Cd2Hg2STe3 [R3m], (11-20) surface, 4.5 Å film
functional: PBEsol+D3(BJ)
remark: doubtful: it includes the strain energy of another functional's geometry
surface formation energy: 0.44 J/m^2